Simulation summary

a free-standing (110) film of 4 cation layers cut from α-PbO2-type (Pbcn) TiO2, indexed on a 4.5 × 5.5 × 4.9 Å cell, with 2 H2O taken up on each face per 35 Å² cell by r²SCAN on r²SCAN+rVV10 geometries (remark: not checked against measurements; sensitive to the arrangement of H) → magnitude of the difference between its faces' vacuum levels 0.01 eV